## c-boron monoarsenide, B monovacancy, energetically preferred configuration in each charge state
HSE06 results
remark: not checked against measurements
minimum eigenvalue of the elastic dipole tensor P(q = -2), electron chemical potential at the VBM (positive for a defect that expands the host): -8.9 eV
second-largest principal value of the elastic dipole tensor P$_{ij}$ at q = -2 with the Fermi level at the valence band edge (positive sign for expansion): 1.5 eV
largest principal value of the elastic dipole tensor in charge state -2 with the Fermi level at the VBM (positive for lattice expansion): 2.5 eV

## (100) TB in β-Ga$_{2}$O$_{3}$
HSE06 results
remark: from thin grains and few k-points, so it can be tenths of an eV off
calculated energy gap: 4.19 eV
E$_{HO}$ − E$_{VBM}$(bulk): 0.01 eV
lowest unoccupied level measured from the bulk CBM: 0.01 eV

## wurtzite AlN doped with 8.33% Sc on the cation sites, fully relaxed, one Al$_{44}$Sc$_{4}$N$_{48}$ SQS, uniform switching through the layered hexagonal (P6_3/mmc) structure
HSE06 on r²SCAN+rVV10 geometries results
remark: not checked against measurements
polarization switching barrier: 180.4 meV per formula unit

## polar Pca2₁ phase of HfO$_{2}$ with 12.5 cat.% Ce, zero stress, single Hf$_{28}$Ce$_{4}$O$_{64}$ SQS, single domain, axis 1 ∥ long axis, axis 3 ∥ P (fluorite reference)
HSE06 results
remark: not checked against measurements
d33 piezoelectric coefficient: -2.0 pm/V
d31 piezoelectric coefficient: -4.2 pm/V
d32 piezoelectric coefficient: -1.3 pm/V
d15 piezoelectric coefficient: -3.6 pm/V
d24 piezoelectric coefficient: 5.9 pm/V
substrate-clamped piezoelectric response d33,f along c: -3.59 pm/V

## a 6-atom Ir cluster on α-cristobalite SiO2(101) with 4.9 F per nm², lowest form found, unreacted with the surface
r²SCAN+rVV10 results
remark: this method missed its lab check; rests on an intact structure that is metastable against reacting with the surface
excess energy per atom relative to the bulk metal: 3.46 eV
average energy per atom needed to remove all atoms of the cluster from the surface to vacuum as free atoms: 4.11 eV
energy to split into supported clusters of 4 and 2 atoms: 5.13 eV
energy to split into supported clusters of 3 and 3 atoms: 5.76 eV

## t-Hf$_{0.5}$Zr$_{0.5}$O$_{2}$ (110) slab in vacuum (P42/nmc, 6 cation layers), hkl for a 3.6 × 3.6 × 5.2 Å cell, Hf/Zr planes alternating, 2 × (O → NH) per face per 26 Å²
one-shot HSE06 on r²SCAN+rVV10 orbitals and geometries results
remark: not checked against measurements; it may have no barrier to the lower form; sensitive to the arrangement of H; only metastable
ionization potential change ΔI compared with the bare slab (bulk valence band top to vacuum level, both faces averaged): -2.09 eV

## a-InGaZnO$_{4}$ at a low density of 5.53 g/cm³, O atom (bonded to 1 In, 1 Ga and 1 Zn; 3.56 Å from the defect) at an O vacancy holding one H (charge +1; as H on metal; the missing O was bonded to 1 Ga and 2 Zn; nearest metals Ga at 1.7 Å, Zn at 2.0 Å, Ga at 3.0 Å, Zn at 3.1 Å and Ga at 3.7 Å)
LAK on r²SCAN geometries results
remark: such values missed their lab check; a learned potential made the glass
oxygen-17 quadrupolar coupling C_Q: 3.56 MHz

## gas-phase dissociative ionization e⁻ + GaH3(py) → GaH3 + pyridine⁺ + 2 e⁻, py: pyridine
B2GP-PLYP-D3(BJ)//ωB97X-D3(BJ) results
remark: not checked against measurements
thermochemical reaction threshold ΔE(0 K): 10.13 eV

## substitutional Ge at the Si site 2.6 Å below the Si-terminated (011) surface of MnP-type RhSi, crystal axes b, a, c in order of increasing length
r²SCAN+rVV10 on rescaled rev-vdW-DF2 geometries results
remark: the same calculation in rev-vdW-DF2 missed its lab check on pure metals
substitution energy of Ge for Si relative to bulk Ge and bulk Si: 0.70 eV
segregation energy ΔE$_{seg}$ referenced to a like site 4.2 Å beneath the surface (negative values favour this site): 0.06 eV

## amorphous Si$_{3}$N$_{4}$ with 4.3 NH$_{2}$ and 4.3 NH per 100 Å² of surface, reaction [C4H10N]H* + HfCp(NMe2)3 → [C4H10N]Hf(C5H5)(NMe2)2* + HNMe2 (HfCp(NMe2)3 = (cyclopentadienyl)tris(dimethylamido)hafnium) at a full inhibitor layer of butylamine (bound by BuNH2 → C4H11N*; 1.7 per nm²), less one molecule per cell,, in-plane cell area 1.16 nm², pressure of the gas 10 Pa
transition-state theory on rev-vdW-DF2//r²SCAN+rVV10 results
remark: not checked against measurements; its edge-sharing tetrahedra may be unusually reactive; one patch of a glass that a learned potential made; the slab has a lower form; with estimated vibrations
Arrhenius E$_{a}$ of the reaction from the adsorbed state at 250 °C: 0.64 eV
log10[k(250 °C)/s⁻¹] for the adsorbed precursor state reacting: 5.6
log10 of the reaction probability at 250 °C: -4.7

## gaseous MoCpH(CO), name: carbonyl(cyclopentadienyl)hydridomolybdenum
r²SCAN-D4//ωB97X-D3(BJ) results
remark: not checked against measurements; a ground state's spin is unsure
adiabatic electron affinity EA_ad: 1.42 eV
vertical photodetachment energy of the anion: 1.68 eV

## wurtzite AlN with Sc on 25% of the cation sites, (0001) film at 0% biaxial strain, one quasi-random Al36Sc12N48 cell
r²SCAN results
remark: the same calculation in r2SCAN+rVV10 missed its lab check
thickness coupling coefficient kt²: 15.1 %

## bare Ru(0001) versus amorphous InGaZnO4 with 6.9 OH per nm², initial uptake of bis(ethylcyclopentadienyl)ruthenium with no inhibitor, precursor at 10 Pa
transition-state theory on r²SCAN+rVV10 (no better than guessing on published processes) results
remark: this method missed its lab check on sticking probabilities; first steps on ideal surfaces, not a film's selectivity; one patch of a glass that a learned potential made; the limits are for a further step that takes 1 s or no time; the slab has a lower form; this approach missed its lab check on selectivity; uptake on Ru(0001) may be too high
lower bound on the base-10 logarithm of the uptake rate on Ru(0001) relative to InGaZnO$_{4}$ at 150 °C: 0.0
upper bound on log10 of the uptake-rate ratio, Ru(0001) to InGaZnO$_{4}$, at 150 °C: 18.8

## amorphous In-Ga oxide (In:Ga = 1:1), O atom (bonded to 1 In and 2 Ga; 3.62 Å from the defect) at interstitial H (charge -1; as a hydroxyl; nearest metals In at 2.6 Å, In at 2.7 Å, Ga at 2.8 Å, In at 2.8 Å and In at 3.0 Å)
LAK on r²SCAN geometries results
remark: such values missed their lab check; a learned potential made the glass; the structure isn't a minimum in HSE06; metals trap two of the electrons, and in HSE06 such forms are almost never as stable as charge +1; includes a lasting rearrangement of the glass
oxygen-17 quadrupolar coupling C_Q: 4.88 MHz

## clean (0001) facet of Co, reaction [C4H9S]* + Ru(EtCp)2 → EtCp* + [C4H9S]Ru(EtCp) (Ru(EtCp)2 = bis(ethylcyclopentadienyl)ruthenium) at a full inhibitor layer of butanethiol (bound by BuSH → C4H9S* + ½ H2; 6.1 per nm²), less one molecule per cell,, in-plane cell area 1.47 nm², pressure of the gas 10 Pa
transition-state theory on rev-vdW-DF2//r²SCAN+rVV10 results
remark: not checked against measurements; a structure isn't fully relaxed; an inhibitor lifts off the surface, over an unknown barrier; from a constrained structure, not a true saddle; the final products' energy is unknown; with estimated vibrations
common logarithm of the net per-site reaction rate in s⁻¹ at 150 °C, competition from other reactions ignored: -41.6
common logarithm of the net per-site reaction rate in s⁻¹ at 250 °C, competition from other reactions ignored: -33.9
common logarithm of the net per-site reaction rate in s⁻¹ at 350 °C, competition from other reactions ignored: -28.6

## amorphous In-Ga-Zn oxide (In:Ga:Zn = 4:2:3), Ga atom (bonded to 4 O at 1.79 to 1.89 Å), defect-free, quenched sample 1
r²SCAN results
remark: such values missed their lab check; a learned potential made the glass
quadrupole interaction constant C_Q of the ⁷¹Ga nucleus: 15.7 MHz
EFG tensor asymmetry: 0.72

## diamond cubic Si (Fd-3m), C on Si's site next to S on Si's site, charge +1, C3v symmetry, local vibrational mode: the only one, 2-fold degenerate
PBEsol at r²SCAN's lattice results
harmonic vibrational frequency (64-site supercell, single k-point): 755 cm-1

## bare Ir(111), Cl atom (bonded to 3 Ir of the surface) of reacted Si2Cl6 (split into Cl2Si (on Ir), Cl3Si (on Ir) and Cl (on Ir)), coverage 0.98 per nm²
PBEsol ΔSCF on r²SCAN+rVV10 geometries results
remark: not checked against measurements; other products may be lower
Cl 2p3/2 core-level shift (CLS) from Cl bound to Si in gas-phase Si$_{2}$Cl$_{6}$ after conversion to the vacuum scale by adding the adsorbate-free surface's work function: -1.93 eV

## uncovered (111) face of rhodium, Cl atom (in AlCl2; bonded to Al, and to Rh of the surface) of reacted AlCl3 (split into AlCl2 (on Rh) and Cl (on Rh)), adsorbed at a surface density of 1.01 × 10¹⁴ per cm²
PBEsol ΔSCF on r²SCAN+rVV10 geometries results
remark: not checked against measurements; other products may be lower
Cl 2p3/2 core-level shift (CLS) from Cl bound to Al in gas-phase AlCl$_{3}$ after conversion to the vacuum scale by adding the adsorbate-free surface's work function: -2.60 eV

## electron-impact fragmentation of InCl$_{3}$(PH$_{3}$) gas into the cation InCl$_{2}$(PH$_{3}$)⁺ and the atomic anion Cl⁻
CCSD(T)//ωB97X-D3(BJ) results
remark: not checked against measurements
thermochemical reaction threshold ΔE(0 K): 7.40 eV

## gas-phase reaction RhHF$_{2}$⁻ → RhHF + F⁻
ωB97M-V//ωB97X-D3(BJ) results
remark: not checked against measurements
energy change on dissociation at 0 K: 3.50 eV

## the gas-phase ion-pair formation e⁻ + InCl3(AsH3) → InCl2(AsH3)⁺ + Cl⁻ + e⁻
CCSD(T)//ωB97X-D3(BJ) results
remark: not checked against measurements
thermochemical reaction threshold ΔE(0 K): 7.39 eV

## amorphous In-Ga-Zn oxide (In:Ga:Zn = 2:1:2), O atom (neighbours Zn at 1.96 Å (which has 4 O), In at 2.08 Å (5 O), In at 2.09 Å (6 O); 3.01 Å from the defect) at an O vacancy (charge 0; the missing O was bonded to 1 In and 2 Ga; nearest metals Ga at 1.6 Å, Ga at 1.6 Å, In at 2.7 Å, Ga at 3.2 Å and Zn at 3.3 Å), 1 eV broadening, energy scale calibrated to ZnO's measured peak
r²SCAN with half a core hole results
remark: such values missed their lab check; a learned potential made the glass
O K-edge absorption onset at a cross section of 0.25 Mb: 530.95 eV
intensity-weighted mean energy of the O K-edge absorption (528–548 eV): 538.45 eV
1st peak energy in O K-XANES (of 2 peaks): 533.9 eV
position of the 2nd of 2 oxygen K-edge absorption peaks: 537.9 eV

## initially bare Ru(10-10), after adsorbing 13.1 O per nm², removal of one surface atom as RuO3(g), 0.92 nm² cell
r²SCAN+rVV10 results
remark: not checked against measurements; an upper bound; r2SCAN+rVV10's magnetism here may be an artefact
ΔE$_{removal}$ at the most favorable site found, with any ligands drawn from the surface: 6.27 eV